GAM gives hexagonal Ba2AuNiSb2 in P-6m2, No. 187 a theoretical band-gap energy of 0.0 eV. PBEsol predicts that trigonal Sr5PbSe6 in P-31m, No. 162 has a directionally averaged hole effective mass (harmonic mean) of 0.547 m₀, a polycrystalline shear modulus in the Voigt-Reuss-Hill approximation of 25.65 GPa, a VRH Young's modulus of 64.78 GPa, an elastic stiffness coefficient c11 of 71.89 GPa and an elastic stiffness coefficient c12 of 33.13 GPa. HSE06 predicts that rhombohedral Al4B3P3As4 in R3m, No. 160 (-0.75% uniaxial strain parallel to [0001]) has a theoretical band-gap energy of 1.3 eV. r2SCAN gives trigonal TlRuCrO6 in P312, No. 149 a mean atomic volume of 12 Å^3/atom. vdW-DF-C09 gives Ca2Co3Au in R-3m a total magnetic moment per atom of 0.6 μ_B/atom. PBEsol predicts that monoclinic Ca8Te3SeF8 in C2/m, No. 12 (lattice fixed to that of Ca8Te3SeH8) (remark: doubtful) has an electron band mass of 1.40 m₀. r2SCAN+D3(BJ) gives triclinic C4N5S3 in P-1, No. 2 (+2% (100) biaxial strain, out-of-plane dimension fixed) a mean nearest-neighbour distance of 1.428 Å, a minimum distance from S to its nearest neighbors of 1.620 Å and a d_max from S to its first coordination shell of 1.728 Å. PET-MAD-S 1.6 (machine-learned potential) gives MgAgAs-type TiPtGe (+0.75% uniaxial strain parallel to [110]) a mean atomic volume of 18 Å^3/atom. PBEsol gives tetragonal HfFePd6 in P4/mmm, No. 123 (-2.4% (001) biaxial strain, out-of-plane dimension fixed) a total magnetic moment per atom of 0.5 μ_B/atom. PET-MAD-S 1.6 (machine-learned potential) gives hexagonal SrAuBi in P-6m2, No. 187 an elastic stiffness coefficient c44 of 18.03 GPa, a polycrystalline Poisson's ratio ν (Hill average) of 0.294, an isotropic aggregate V_P of 2.908 km/s, a transverse elastic wave velocity in the polycrystal of 1.571 km/s and a Debye temperature Θ_D from the average sound velocity of 167.4 K. LDA gives Fe2CoAlC in P4/mmm (remark: doubtful) an elastic stiffness coefficient c44 of 132.4 GPa, a polycrystalline Poisson's ratio ν (Hill average) of 0.250, an isotropic aggregate V_P of 8.264 km/s, a transverse elastic wave velocity in the polycrystal of 4.769 km/s and a Debye temperature Θ_D from the average sound velocity of 738.0 K. r2SCAN predicts that Ge2Bi2Se5 in Cm has a directionally averaged hole effective mass (harmonic mean) of 0.383 m₀.